## PbCu2FeTe4 in I-42m
r2SCAN results
free path beyond which half of the heat is carried at 300 K by the Boltzmann equation in r2SCAN: 124.9 nm
share of the heat-carrying phonons' scattering that is by four-phonon collisions at 300 K by the Boltzmann equation in r2SCAN: 15.9 %